one Fe atom on free-standing monolayer 1H-MoS2 with a 21.8° tilt boundary of pentagons and heptagons, with S-S bonds by HSE06+rVV10 on r²SCAN+rVV10 geometries (remark: not checked against measurements; a trap on the path costs more to leave; leaving the opening costs more; this method shows no barrier at that structure) → cross-layer diffusion barrier starting at the landing site -0.04 eV
one platinum atom on a free-standing graphene sheet with a 21.8° tilt boundary of 5- and 7-membered carbon rings by rev-vdW-DF2 on r²SCAN+rVV10 geometries (remark: not checked against measurements; assumes that the spin changes freely) → cross-layer diffusion barrier starting at the landing site 4.84 eV
free-standing h-BN monolayer with one B vacancy and one Mo adatom, at 2% biaxial tensile strain by r²SCAN+rVV10 (remark: not checked against measurements; leaving the opening costs more) → cross-layer diffusion barrier starting at the landing site 1.78 eV
one Ru atom on free-standing monolayer 1H-MoS2 with O substituting both S atoms of one column by rev-vdW-DF2 on r²SCAN+rVV10 geometries (remark: not checked against measurements; assumes that the spin changes freely) → cross-layer diffusion barrier starting at the landing site 2.40 eV
one Sn atom on a perfect, vacancy-free 1T-PtSe2 ML sheet (freestanding) by rev-vdW-DF2 on r²SCAN+rVV10 geometries (remark: not checked against measurements; a trap on the path costs more to leave) → cross-layer diffusion barrier starting at the landing site 1.55 eV
one K atom on free-standing monolayer 1H-MoTe2 with O in place of one Te of the upper face by rev-vdW-DF2 on r²SCAN+rVV10 geometries (remark: not checked against measurements) → penetration barrier from above, relative to the landing site 5.21 eV, through-sheet diffusion barrier from below, starting at the landing site 4.55 eV
individual Mo atom on a free-standing 1H-TaS2 membrane with a single-atom Ta vacancy by rev-vdW-DF2 (remark: not checked against measurements; the atom falls into the opening, which then holds it; a hop in from further out wasn't calculated; leaving the opening costs more) → cross-layer diffusion barrier starting at the landing site 0.00 eV
single Rh atom on free-standing graphene with a C monovacancy by r²SCAN+rVV10 (remark: not checked against measurements; leaving the opening costs more) → cross-layer diffusion barrier starting at the landing site 3.77 eV
one K atom on free-standing pristine monolayer 1H-NbS2 by rev-vdW-DF2 (remark: not checked against measurements) → cross-layer diffusion barrier starting at the landing site 7.51 eV
one In atom on suspended single-layer 1H-MoS2 with a vacancy cluster of one Mo plus three nearest-neighbour S atoms, cut from the top face by HSE06+rVV10 on r²SCAN+rVV10 geometries (remark: not checked against measurements; leaving the opening costs more) → penetration barrier from above, relative to the landing site 0.54 eV, through-sheet diffusion barrier from below, starting at the landing site 0.51 eV
Zn/1H-WS2 monolayer with one upper-face S monovacancy (one Zn atom, no substrate) by rev-vdW-DF2 on r²SCAN+rVV10 geometries (remark: not checked against measurements) → penetration barrier from above, relative to the landing site 5.62 eV, through-sheet diffusion barrier from below, starting at the landing site 5.72 eV
single Ru atom on freestanding graphene with a divacancy whose 4 edge carbons each bind a single H by HSE06+rVV10 on r²SCAN+rVV10 geometries (remark: not checked against measurements; a trap on the path costs more to leave; leaving the opening costs more) → cross-layer diffusion barrier starting at the landing site 0.29 eV